Compound	Symmetry	expt.	Functional	Remark	Heat of formation [eV/atom]
MnCo4Tl2In	Pmmm	-	HSE06	doubtful: the cell isn't fully relaxed	0.12
ScZrIn	P63/mmc	-	PBEsol	-	-0.36
NaAg2ScCl6	R3	-	PBEsol	-	-1.42
YCuSe2	P3m1	-	RPA@r2SCAN	-	-1.45
Mg3Pb4S7	R-3m	-	PBEsol	-	-0.90
ordered LiInSe0.5S1.5	C2	-	PET-OMat-S (machine-learned potential)	-	-0.94
ordered Cd0.5Hg0.25Mg0.25S0.25Se0.75	Pm	-	LDA	-	-0.66
ordered Ba1.5Sr1.5OS2	Cm	-	r2SCAN+D3(BJ)	-	-2.57
CaPbCdO2Br2	Cm	-	r2SCAN	-	-1.82
SrAg2S2	P-3m1	-	PET-MAD-S 1.6 (machine-learned potential)	-	-1.08
Ta3Ti2CN4	P3m1	-	SCAN	doubtful: it includes the strain energy of another functional's geometry	-1.21
Sc2HfAlN	P4/mmm	-	r2SCAN	-	-1.10
AlWN3	P21/m	-	PET-MAD-S 1.6 (machine-learned potential)	-	-0.72
Li3PO4	I-42m	Li3PO4 (phase not stated): formation enthalpy -2095.8 kJ/mol (298.15 K)	AM05	-	-2.46
LiLu2O3H	Immm	-	WC	-	-2.68
TiRhPdAg	Pmmm	-	optPBE-vdW	-	-0.41
ZrSnSe2Te2	P2/m	-	r2SCAN+rVV10	-	-0.76
YGeS	P4/nmm	-	optB88-vdW	-	-1.54
LaEuPd6Au4	Immm	-	HSE06	-	-0.64
ordered Hg0.5Zn0.5Te0.25S0.75	Cm	-	HSE06	-	-0.52
ordered Nb2In0.5Ga0.5	C2/m	-	r2SCAN	-	-0.12
ordered Sn0.6Ge0.1Si0.3	R3m	-	PBEsol	-	0.14
K3AuS2	R-3c	-	PET-OMAD-S (machine-learned potential)	-	-0.97
ordered HgTe0.25Se0.75	Pm	-	HSE06+D3(BJ)	-	-0.22
Li4CuNBrCl	Imm2	-	MACE-MPA-0+D3(BJ) (machine-learned potential)	-	-1.12
ZnP2 (zinc diphosphide)	P-3m1	ZnP2 (phase not stated): formation enthalpy -101.7 kJ/mol (298 K)	LDA	-	0.05
YGaN2	R3m	-	r2SCAN+SOC	doubtful: it includes the strain energy of another functional's geometry	-0.97
MnPdO4	P-1	-	r2SCAN	doubtful: it includes the strain energy of another functional's geometry	-1.17
Sn3Ge2Si	I-4m2	-	LDA	doubtful: it includes the strain energy of another functional's geometry	0.07
TaNiCo2Cu2	Imm2	-	TM	-	0.03
Ti6C	P-31m	-	r2SCAN	-	-0.28
Ir2CuNiAl4	C222	-	LDA	-	-0.72